| Compound | Case | Method | Remark | Isotropic ¹¹⁵In hyperfine coupling [MHz] | Principal ¹¹⁵In hyperfine value (smallest in size) [MHz] | Principal ¹¹⁵In hyperfine value (middle in size) [MHz] | Principal ¹¹⁵In hyperfine value (largest in size) [MHz] |
|---|---|---|---|---|---|---|---|
| InGaZnO₄ (amorphous, low density, 5.24 g/cm³) | In atom (neighbours O at 2.01, 2.05 and 2.08 Å; nearest metal In at 3.11 Å; 1.6 Å from the defect) at an O vacancy (charge +1; the missing O was bonded to 3 In and 1 Zn; nearest metals In at 1.6 Å, In at 2.0 Å, In at 2.8 Å, Zn at 2.8 Å and Zn at 3.3 Å) | LAK on r2SCAN geometries | not checked against measurements; a learned potential made the glass; the isotropic part lacks core polarization; this form is never the stable one in HSE06 | 1371 | 1287 | 1292 | 1535 |